Computed values

- RuNiAgAl2 (I4mm): r²SCAN+rVV10 (remark: doubtful: the average over energy may be far from the value at the Fermi level itself, and can even change the other way) density of states within about 0.2 eV of the Fermi level 0.373 states/eV per atom
- ZrGe2CuN (P4/mmm): HSE06 density of states within about 0.2 eV of the Fermi level 0.268 states/eV per atom